DFT results

Task: estimate the rev-vdW-DF2//r²SCAN+rVV10 result for the reaction MoOCl4 → MoOCl3* + Cl* (dissociative adsorption) on bare Ru(0001) (1.01 nm² cell) (remark: not checked against measurements; other bonds change too).
Answer: reaction energy (from the separated reactants to the product) -4.93 eV

Q: What does BEEF-vdW on rev-vdW-DF2 geometries give for an ordered monolayer of the thiol C12H26S (R-SH → RS* + ½ H2, R = dodecyl) on unmodified copper (111) (coverage 4.55 molecules nm⁻², 1 per surface cell) (remark: not checked against measurements)?
A: The work function of the uncoated surface is 4.98 eV.

Q: What does rev-vdW-DF2 give for a bilayer of α-In2Se3 (fourfold side up) on α-In2Se3 (fourfold side down) sliding from AbBcA BaCcB to AbBcA CbAaC stacking (at +1% biaxial strain, sites lettered from the bottom, anions in capitals) (remark: the same calculation in r2SCAN+rVV10 missed its lab check; sensitive to the choice of valence shells)?
A: The width of a shear domain wall (Frenkel-Kontorova model) is 3.10 nm.

Q: What does r²SCAN+rVV10 give for a surface Al atom (bonded to 4 O; 3.0 Å below the surface's top heavy atom; one of 4 alike) of amorphous Al2O3 with 7.2 OH per nm² (remark: one small patch, and a learned potential made the glass; the surface is metastable, as it has a lower form)?
A: The shortest bond length Al-O is 1.72 Å and the longest bond length Al-O is 1.80 Å.

Q: What does LAK on r²SCAN geometries give for an O atom (bonded to 3 In at 2.08 to 2.17 Å) in amorphous indium gallium zinc oxide with an atomic ratio of In:Ga:Zn = 4:1:1 (pristine, quenched model 2) (remark: such values missed their lab check; a learned potential made the glass)?
A: The quadrupole coupling C_Q of ¹⁷O is 3.06 MHz.

Q: What does r²SCAN give for a Ga atom (with a share of the trapped electrons; neighbours O at 1.87, 1.91, 2.09 and 2.10 Å; nearest metal Zn at 2.50 Å; 1.81 Å from the defect) at an O vacancy (charge 0; the missing O was bonded to 1 Ga and 3 Zn; nearest metals Zn at 1.7 Å, Ga at 1.8 Å, Zn at 2.2 Å, Zn at 3.3 Å and Zn at 3.5 Å) in a-InGaZnO₄ (low density, 5.53 g/cc) (remark: not checked against measurements; a learned potential made the glass; with the core hole its sign may differ)?
A: The initial-state Ga 1s binding-energy shift (relative to its element's mean in the defect-free film) is -0.03 eV and the initial-state Ga 1s binding-energy shift (relative to the same atom without the defect) is -0.19 eV.

Task: estimate the r²SCAN result for Co segregant at the N-terminated Cu(111)/WC-type TaN(0001) coincidence interface (solute in place of Cu, 0.8 Å away from the interface plane, areal density one solute per 0.66 nm², 4:3 cell matching, rotation angle 30°, TaN in-plane strains of -0.6% and -0.6%) (remark: not checked against measurements; an idealized interface, with no sites tried inside the TaN).
Answer: segregation energy from a substitutional site in bulk Cu (negative if bound) -0.39 eV

Task: estimate the transition-state theory on ωB97M-V//PBE0-D3(BJ) result for the gas-phase reaction Ge(tBu)4 → GeH(tBu)3 + Me2C=CH2 (remark: not checked against measurements).
Answer: log10 of the high-pressure rate constant in s⁻¹ (200 °C) -28.4, log10 of the high-pressure rate constant in s⁻¹ (300 °C) -20.8 and log10 of the high-pressure rate constant in s⁻¹ (400 °C) -15.5

Task: estimate the transition-state theory on optB88-vdW//r²SCAN+rVV10 result for the reaction O-H* + HfCl4 → O-HfCl3* + HCl at a full inhibitor layer of acetic acid (bound by AcOH + OH* → C2H3O2* + H2O; 0.7 per nm²) on methylated amorphous SiO2 (a model of SiOCH), with 2.8 Si-CH3 and 1.4 OH per nm² (1.45 nm² cell, gas at 10 Pa) (remark: not checked against measurements; one patch of a glass that a learned potential made; the slab may have a lower form; with estimated vibrations).
Answer: Arrhenius activation energy of the reaction from the adsorbed state (250 °C) 1.20 eV, log10 of the rate constant of the reaction from the adsorbed state in s⁻¹ (250 °C) 1.6, log10 of the reverse rate constant in s⁻¹ (250 °C) 9.6, Arrhenius activation energy of desorption of the gaseous product (250 °C) 0.20 eV, log10 of the rate constant of desorption of the gaseous product in s⁻¹ (250 °C) 12.1 and log10 of the reaction probability per collision (250 °C) -5.0

Task: estimate the HSE06 (relaxed in HSE06) result for N-doped amorphous In-Ga-O (one N_O, In:Ga = 1:1) (at an O site originally bonded to Ga at 1.82 Å, In at 2.03 Å, Ga at 2.11 Å) (remark: a learned potential made the glass; not checked against measurements, and a related check on crystals missed; one site in one model; includes a lasting rearrangement of the glass).
Answer: effective correlation energy U -0.52 eV

Q: What does r²SCAN+rVV10//rev-vdW-DF2 give for the reaction Ti(N(CH3)2)Cl2* → Ti(N(CH3)2)Cl* + Cl* on N/Ti-terminated TiN(100) (remark: the same calculation in rev-vdW-DF2 missed its lab check)?
A: The activation barrier from the adsorbed reactant is 0.95 eV.

Q: What does PBE0-D3(BJ) give for gaseous SnF4(NMe3)?
A: The shortest Sn-F distance (centre to ligand) is 1.898 Å, the longest Sn-F distance (centre to ligand) is 1.917 Å, the Sn-N distance (centre to ligand) is 2.266 Å, the intrinsic atomic orbital charge on the central Sn is 2.10 e and the Bader charge on the central Sn is 2.69 e.

Task: estimate the HSE result for a Si dangling bond (backed by three Si) with added H near the interface of nitrided SiO2 on Si(001) (1.4 Å into the Si from interface 1) (remark: one site in one model; a lower structure may be missing; this method missed its lab check).
Answer: binding energy (positive if bound) relative to interstitial H 8.6 Å into the Si (Fermi level at the VBM of Si) 2.07 eV, binding energy (positive if bound) relative to interstitial H 8.6 Å into the Si (Fermi level at mid-gap of Si) 2.63 eV and binding energy (positive if bound) relative to interstitial H 8.6 Å into the Si (Fermi level at the CBM of Si) 2.22 eV

Task: estimate the HSE result for a Cu-on-Si substitution (Cu_Si) in disilicon dinitride oxide (Si₂N₂O) (Cmc2₁) (charge +1, spin 2, about C1 symmetry, nucleus: Cu with 1 O at 1.78 Å and 3 N at 1.85 to 1.97 Å, part of the defect and with the most spin) (remark: not checked against measurements).
Answer: quadrupole coupling eQVzz/h of ⁶³Cu 68.3 MHz and field-gradient asymmetry η 0.82

Task: estimate the r²SCAN+rVV10 result for the Ni(111)/Pca2_1-Hf₀.₅Zr₀.₅O₂(111)/Ni(111) junction in short circuit (thickness: 6 cation planes, alloy: ordered, electrodes: fcc Ni strained to the film, model: abrupt single-domain, P reference: cubic fluorite, plane numbering: along P) (remark: not checked against measurements).
Answer: out-of-plane polar cation-anion offset in cation plane 1 0.15 Å, out-of-plane polar cation-anion offset in cation plane 2 0.17 Å, out-of-plane polar cation-anion offset in cation plane 3 0.17 Å, out-of-plane polar cation-anion offset in cation plane 4 0.17 Å, out-of-plane polar cation-anion offset in cation plane 5 0.17 Å and out-of-plane polar cation-anion offset in cation plane 6 0.20 Å

Q: What does HSE give for regular indium-oxygen bond near the interface of amorphous Al₂O₃ on amorphous InGaZnO₄ (3.3 Å into the amorphous InGaZnO4 from interface 2, total charge 0, reaction: In-O + H2 → In-H + H-O) (remark: one path at one site in one model; may include a change elsewhere in the stack; the products have a lower arrangement; not checked against measurements)?
A: The reverse barrier is 0.29 eV and the reaction energy (final less initial state) is 0.66 eV.

Q: What does B3LYP-D4/C-PCM give for the first transition state for Hf-O bond cleavage by HF with H₃O⁺ in the HfO₂ cluster model Hf(OH)₃-OHf(OH)₃ in water (3 further explicit waters, etchant at 1 mol/L, its parts already together, a path on which the metal first binds the new group; at this point: Hf-F forms)?
A: The Hf-O distance (bond to the leaving group) is 2.130 Å, the magnitude of the imaginary frequency is 135 cm-1, the Hf-F distance (forming bond) is 2.859 Å and the angle between the forming bond and the bond to the leaving group is 67 degrees.

Task: estimate the ωB97M-V/SMD//B3LYP-D4 result for the aqueous Si(OSiH₃)₂F-OSiH₃ + HF + H₃O⁺ reaction (Si–O cleavage, SiO₂ cluster model) (microsolvated by 3 additional H2O, c(preassociated etchant) = 1 mol/L, associative path) (remark: this method missed its lab check).
Answer: Gibbs energy of the reactant complex relative to the separated reactants (25 °C) 31.9 kJ/mol, Gibbs energy of the first transition state relative to the separated reactants (Si-F forms and H transfer, 25 °C) 63.3 kJ/mol, Gibbs energy of the first intermediate relative to the separated reactants (adduct, 25 °C) 54.1 kJ/mol, Gibbs energy of the second transition state relative to the separated reactants (H transfer, 25 °C) 55.0 kJ/mol, Gibbs energy of the second intermediate relative to the separated reactants (adduct, 25 °C) 49.6 kJ/mol and Gibbs energy of the product complex relative to the separated reactants (25 °C) 26.5 kJ/mol

Task: estimate the HSE06 ΔSCF on r²SCAN+rVV10 geometries result for a surface O atom (bonded to 2 Hf, and to Si of the adsorbate; level with the adsorbate-free surface's top heavy atom) beside the adsorbed product of the step O-H* + SiMe3(NMe2) → O-SiMe3* + HNMe2 on hydroxylated m-HfO₂(001) slab with 7.6 bridge-bonded OH per nm² of surface (coverage = 0.95/nm2) (remark: its lab check passed, but had no case like this; the product may have lower forms).
Answer: core-level O 1s binding energy (from the vacuum level of the adsorbate-free surface, calibrated to one measured line) 535.70 eV and core-level O 1s binding-energy shift (relative to the substrate's own line) 0.39 eV

Q: What does transition-state theory with Eckart tunneling on PW6B95-D3(BJ)//ωB97X-D3(BJ) give for the gas-phase reaction Hf(CH3)2Cp2 + Si(OH)2(OSiH3)2 → Hf(OSi(OH)(OSiH3)2)(CH3)2Cp + CpH (second reactant: a molecular model of a geminal silanol; surface modeled: silica) (remark: not checked against measurements; part of the path wasn't followed, so the barrier may be higher)?
A: The log10 of the rate constant in cm³ molecule⁻¹ s⁻¹ (100 °C, high-pressure limit) is -25.5, the log10 of the rate constant in cm³ molecule⁻¹ s⁻¹ (200 °C, high-pressure limit) is -23.9, the log10 of the rate constant in cm³ molecule⁻¹ s⁻¹ (300 °C, high-pressure limit) is -22.8 and the log10 of the rate constant in cm³ molecule⁻¹ s⁻¹ (400 °C, high-pressure limit) is -22.0.

Task: estimate the ωB97M-V//ωB97X-D3(BJ) result for electron ionization of gaseous Ti(NH₂)₄ with neutral loss of Ti(NH₂)₃ to leave NH₂⁺ and 2 free electrons (remark: not checked against measurements).
Answer: thermochemical threshold energy at 0 K 14.63 eV

Task: estimate the LDA result for wurtzite Al₀.₇₅Sc₀.₂₅N with substitutional Zn on 12.5% of cations, charge-compensated by N vacancies on 4.17% of the N sublattice (zero stress, single Al₃₀Sc₁₂Zn₆N₄₆ SQS, homogeneous polarization switching via the nonpolar h-BN-like phase) (remark: the same calculation in r2SCAN+rVV10 missed its lab check; real films switch at far lower fields).
Answer: intrinsic coercive field from the path's steepest slope (forward) 9.2 MV/cm and intrinsic coercive field from the path's steepest slope (backward) 8.6 MV/cm

Q: What does optB88-vdW//rev-vdW-DF2 give for the reaction Al(N(CH3)2)2* + CoCl2* → Al(N(CH3)2)2Cl* + CoCl* on Al/Co-terminated CoAl(110) (remark: this method puts whole depositions too far uphill; the program warned about an electronic state)?
A: The reaction energy (each species adsorbed separately) is -0.72 eV.

Task: estimate the ωB97X-D3(BJ) result for vapor-phase Si₂H₆ addition to WO₂Cl₂ producing W(SiH₃O)₂Cl₂.
Answer: Hirshfeld charge on the W in the first reactant 0.78 e, Si-Si distance (reacting bond in the second reactant) 2.33 Å, Si-Si Mayer bond order (reacting bond in the second reactant) 0.95 and Hirshfeld charge on the Si at the reaction site in the second reactant 0.2 e

Task: estimate the r²SCAN result for the 12 O atoms (those within 4 Å of the defect) at interstitial H (charge -1; as H on metal; nearest metals Ga at 1.5 Å, Zn at 2.6 Å, Ga at 3.0 Å, Ga at 3.0 Å and Ga at 3.1 Å) in amorphous indium gallium zinc oxide with an atomic ratio of In:Ga:Zn = 1:3:2 (remark: not checked against measurements; a learned potential made the glass; usually not the lowest form at this charge; without the cell's charged background, about 0.2 eV higher per unit of positive charge).
Answer: mean initial-state O 1s binding-energy shift (relative to the same atoms without the defect) -0.26 eV

Q: What does RPBE//rev-vdW-DF2 give for cyclo[CH2CH2CH2CH2CH] adsorbed on Mo(111) (remark: the same calculation in rev-vdW-DF2 missed its lab check)?
A: The formation energy (against CH4(g) and H2(g)) is 4.80 eV.

Task: estimate the B2GP-PLYP-D3(BJ)//ωB97X-D3(BJ) result for electron ionization of gaseous CoH(CO) with neutral loss of CoH to leave CO⁺ and 2 free electrons (remark: not checked against measurements; the double hybrid and the other functionals disagree; spin-contaminated; an electronic state is unsure).
Answer: thermochemical threshold energy at 0 K 16.38 eV

Q: What does ωB97X-D3(BJ) give for the gas-phase protolysis Ru(C2H5)Cp(CO)2 + HCOOH → Ru(HCOO)Cp(CO)2 + C2H6?
A: The Ru-O distance (new bond in the first product) is 2.06 Å, the Ru-O Mayer bond order (new bond in the first product) is 0.63, the Hirshfeld charge on the Ru in the first product is 0.38 e, the H-C distance (new bond in the second product) is 1.10 Å and the H-C Mayer bond order (new bond in the second product) is 0.98.

Q: What does LAK + Landauer transport give for the Σ5 (110)/(7-10)[001] asymmetric tilt grain boundary in bcc Nb (remark: the same calculation in r2SCAN missed its lab check; may depend on the cell's size)?
A: The specific resistance is 0.667 fΩ m², the mean electron reflection probability (incident from the (110) grain) is 54.9 %, the mean electron reflection probability (incident from the (7-10) grain) is 56.3 % and the Landauer conductance per area is 0.8334 ×10¹⁵ S/m².

Q: What does RPBE//rev-vdW-DF2 give for surface-bound SiH₃I on silicon-terminated tetragonal WSi₂(112) (remark: the same calculation in rev-vdW-DF2 missed its lab check)?
A: The adsorption energy (negative if bound) is 0.12 eV and the formation energy (against SiH4(g), HI(g) and H2(g)) is -0.49 eV.

Task: estimate the r²SCAN result for an In atom (neighbours O at 2.10, 2.14, 2.18, 2.19 and 2.28 Å; nearest metal Ga at 2.97 Å; 5.08 Å from the defect) at an O vacancy (charge +1; the missing O was bonded to 1 In and 2 Ga; nearest metals In at 1.6 Å, Ga at 2.6 Å, Ga at 3.1 Å, Zn at 3.3 Å and Ga at 3.4 Å) in amorphous In-Ga-Zn oxide (In:Ga:Zn = 1:4:1) (remark: a learned potential made the glass; this form is never the stable one in HSE06).
Answer: net s spin on the atom (in its PAW sphere) 0.002 electrons, net p spin on the atom (in its PAW sphere) 0.000 electrons and net d spin on the atom (in its PAW sphere) 0.000 electrons

Task: estimate the r²SCAN ΔSCF on r²SCAN+rVV10 geometries result for a C atom (bonded to 3 H and C) of intact adsorbed EtCOOH on bare NiSi (010) substrate (Pnma axes, b < a, c) (coverage = 0.89/nm2) (remark: not checked against measurements; the thin slab distorts; the surface is metastable, as it has a lower form; at best metastable, as a reacted form is lower; a bond of the surface opens).
Answer: core-level C 1s binding-energy shift (relative to C bonded to 3 H and C in gaseous EtCOOH, after adding the adsorbate-free surface's work function) -1.81 eV, initial-state part of the C 1s shift (relative to C bonded to 3 H and C in gaseous EtCOOH, after adding the adsorbate-free surface's work function) 0.24 eV and final-state (screening) part of the C 1s shift (relative to C bonded to 3 H and C in gaseous EtCOOH, after adding the adsorbate-free surface's work function) -2.05 eV